Simulation summary

Calculations on the aqueous cleavage of the Zr-O bond of Zr(OH)3-OZr(OH)3 (a cluster model of ZrO2) by water (helped by NH3) (3 further explicit waters, etchant at 1 mol/L, hydrolysis) with ωB97M-V/SMD//B3LYP-D4 (remark: this method missed its lab check; the change with temperature is unreliable; rough, as its top isn't a saddle; the metal has fewer neighbors than in many solids, so may react far more easily than its film; the metal may hold too few waters; ωB97M-V's barriers on metals are below measured ones; forms with a further bridge, which can be much lower, were left out) yield a ΔG‡ at 80 °C (maximum rise in G from the reactants or any prior minimum) of 50.3 kJ/mol and a log10 of the Eyring rate constant per bond (s⁻¹) at 80 °C and 1 M etchant of 5.4. Calculations on the aqueous cleavage of the Si-O bond of Si(CH2SiH3)(OH)2-OSiH3 (a cluster model of a low-k film or a silane's monolayer) by F⁻ (microsolvated by 3 extra waters, 1 mol/L etchant, associative route) with ωB97M-V/SMD//B3LYP-D4 (remark: this method missed its lab check; the change with temperature is unreliable) yield a ΔG‡ at 80 °C (maximum rise in G from the reactants or any prior minimum) of 77.4 kJ/mol and a log10 of the Eyring rate constant per bond (s⁻¹) at 80 °C and 1 M etchant of 1.4. With ωB97M-V/SMD//B3LYP-D4, we obtain for the aqueous cleavage of the Si-H bond of Si(AsH2)(SiH3)(OH)-H (a cluster model of silicon with arsenic) by F⁻ (microsolvated by 3 extra waters, 1 mol/L etchant, associative route) (remark: this method missed its lab check; the change with temperature is unreliable) a ΔG‡ at 80 °C (maximum rise in G from the reactants or any prior minimum) of 97.3 kJ/mol and a log10 of the Eyring rate constant per bond (s⁻¹) at 80 °C and 1 M etchant of -1.5. With ωB97M-V/SMD//B3LYP-D4, we obtain for the aqueous cleavage of the B-O bond of [B(OH)F2-OSiH3]⁻ (a cluster model of borosilicate glass) by HF2⁻ (3 further explicit waters, etchant at 1 mol/L, dissociative path) (remark: this method missed its lab check; the change with temperature is unreliable; continuum solvation is poor at so high a charge; rough, as its top isn't a saddle) a ΔG‡ at 80 °C (maximum rise in G from the reactants or any prior minimum) of 94.5 kJ/mol and a log10 of the Eyring rate constant per bond (s⁻¹) at 80 °C and 1 M etchant of -1.1. With ωB97M-V/SMD//B3LYP-D4, we obtain for the aqueous SiHF2-GeH3 + HF reaction (Si–Ge cleavage, SiGe cluster model) (microsolvated by 3 extra waters, 1 mol/L etchant, associative route) (remark: this method missed its lab check; the change with temperature is unreliable; ωB97M-V's barriers for Ge and SiGe are far above those from measured etch rates) a ΔG‡ at 80 °C (maximum rise in G from the reactants or any prior minimum) of 72.7 kJ/mol and a log10 of the Eyring rate constant per bond (s⁻¹) at 80 °C and 1 M etchant of 2.1. With ωB97M-V/SMD//B3LYP-D4, we obtain for the aqueous cleavage of the Si-C bond of SiF3-CH3 (a cluster model of a low-k organosilicate) by OH⁻ (6 further explicit waters, etchant at 1 mol/L, associative path) (remark: this method missed its lab check; the change with temperature is unreliable) a ΔG‡ at 80 °C (maximum rise in G from the reactants or any prior minimum) of 139.7 kJ/mol and a log10 of the Eyring rate constant per bond (s⁻¹) at 80 °C and 1 M etchant of -7.8. With ωB97M-V/SMD//B3LYP-D4, we obtain for the aqueous cleavage of the Zn-O bond of Zn(OH)(H2O)2-OSn(OH)3 (a cluster model of an oxide of In, Ga, Zn or Sn, such as IGZO or ITO) by HF with H3O⁺ (3 further explicit waters, etchant at 1 mol/L, its parts already together, a path on which the metal first binds the new group) (remark: this method missed its lab check; the change with temperature is unreliable; the metal has fewer neighbors than in many solids, so may react far more easily than its film; the metal may hold too few waters; ωB97M-V's barriers on metals are below measured ones; forms with a further bridge, which can be much lower, were left out) a ΔG‡ at 80 °C (maximum rise in G from the reactants or any prior minimum) of 17.4 kJ/mol and a log10 k (Eyring, per bond, k in s⁻¹, 80 °C, 1 M preassociated etchant) of 10.3. With ωB97M-V/SMD//B3LYP-D4, we obtain for the Si-O bond-breaking step in wet etching of low-k OSG (modeled by the Si(CH3)(OH)2-OSi(OH)3 cluster) by aqueous F⁻ (microsolvated by 3 extra waters, 1 mol/L etchant, associative route) (remark: this method missed its lab check; the change with temperature is unreliable) a ΔG‡ at 80 °C (maximum rise in G from the reactants or any prior minimum) of 72.6 kJ/mol and a log10 of the Eyring rate constant per bond (s⁻¹) at 80 °C and 1 M etchant of 2.1. Calculations on H2SO4-promoted Si–N hydrolysis of the silicon nitride model cluster Si(NH2)3-N(SiH3)2 in water (microsolvated by 3 additional H2O, c(preassociated etchant) = 1 mol/L, associative path) with ωB97M-V/SMD//B3LYP-D4 (remark: this method missed its lab check; the change with temperature is unreliable; probably overstates the barrier, as another protonated group would leave first; ωB97M-V's Si-N barriers are far below those from measured etch rates) yield a Gibbs energy of activation at 80 °C taken as the largest increase from the reactants or any preceding minimum on or off the reaction path of 89.9 kJ/mol, a log10 k (Eyring, per bond, k in s⁻¹, 80 °C, 1 M preassociated etchant) of -0.4, a Gibbs energy of activation at 160 °C taken as the largest increase from the reactants or any preceding minimum on or off the reaction path of 90.9 kJ/mol and a log10 k (Eyring, per bond, k in s⁻¹, 160 °C, 1 M preassociated etchant) of 2.0. Calculations on the aqueous silicon nitride etch step in which water breaks the Si-N bond of the model cluster Si(NHSiH3)2F-NHSiH3 with the help of ethylene diamine (microsolvated by 3 extra waters, 1 mol/L etchant, associative route) with ωB97M-V/SMD//B3LYP-D4 (remark: this method missed its lab check; the change with temperature is unreliable; ωB97M-V's Si-N barriers are far below those from measured etch rates) yield a ΔG‡ at 80 °C (maximum rise in G from the reactants or any prior minimum) of 54.1 kJ/mol and a log10 of the Eyring rate constant per bond (s⁻¹) at 80 °C and 1 M etchant of 4.9. Calculations on the aqueous cleavage of the Si-Si bond of Si(SiH3)F2-SiH3 (a cluster model of silicon) by water (helped by F⁻) (3 further explicit waters, etchant at 1 mol/L, associative path) with ωB97M-V/SMD//B3LYP-D4 (remark: this method missed its lab check; the change with temperature is unreliable) yield a Gibbs energy of activation at 80 °C taken as the largest increase from the reactants or any preceding minimum on or off the reaction path of 71.3 kJ/mol and a log10 of the Eyring rate constant per bond (s⁻¹) at 80 °C and 1 M etchant of 2.3. With ωB97M-V/SMD//B3LYP-D4, we obtain for the aqueous ScF2(H2O)-OSc(OH)2(H2O) + HF reaction (Sc–O cleavage, Sc2O3 cluster model) (3 extra explicit H2O, [etchant] = 1 M, incoming ligand coordinates to the metal first) (remark: this method missed its lab check; the change with temperature is unreliable; rough, as its top isn't a saddle; the metal has fewer neighbors than in many solids, so may react far more easily than its film; the metal may hold too few waters; ωB97M-V's barriers on metals are below measured ones; forms with a further bridge, which can be much lower, were left out) a ΔG‡ at 80 °C (maximum rise in G from the reactants or any prior minimum) of 54.2 kJ/mol and a log10 of the Eyring rate constant per bond (s⁻¹) at 80 °C and 1 M etchant of 4.8.